First-principles data

DFT-LDA run on Fe5Ga3 [Cmmm] finished: magnetic moment = 1.17 μB/atom
HSE06 hybrid DFT run on monoclinic Sr2CuP2O8 [C2/m, No. 12] (remark: not the ground state) finished: volume = 14.3 Å³/atom
r²SCAN+SOC run on monoclinic TaWS2Se2 [Cm, No. 8], atomically thin sheet, 3 layers thick finished: density of states within about 0.2 eV of the Fermi level = 0.407 states/eV per atom
MVS run on monoclinic Ta2NbVO10 [Pm, No. 6] (remark: doubtful) finished: electron effective mass = 1.58 m_e
GGA-PBEsol run on TaWGe2Si2 [P4/mmm] finished: elastic constant C33 = 426.0 GPa, elastic constant C44 = 186.7 GPa, Poisson's ratio (Hill average) = 0.183, longitudinal speed of sound in a polycrystal = 6.123 km/s, transverse speed of sound in a polycrystal = 3.813 km/s, elastic Debye temperature = 512.2 K
r²SCAN+rVV10 run on hP12-WB2 [P63/mmc], Ta substituting for W, 1 in 16 finished: density of states within about 0.4 eV of the Fermi level = 0.249 states/eV per atom
PBE0 run on monoclinic BaCF [C2/m, No. 12] finished: calculated widest gap near the Fermi level = 5.397 eV, calculated gap between filled and empty levels = 5.397 eV
PET-MAD-S 1.6 (machine-learned potential) run on tetragonal ScAl2Si [I-4m2, No. 119], (100) surface, 7.7 Å thin film finished: surface energy = 1.30 J/m2